First-principles data

AsCa₂Cl₃Mn (P4/mmm) by DFT (PBE) -> mean atomic volume 25.7 Å3/atom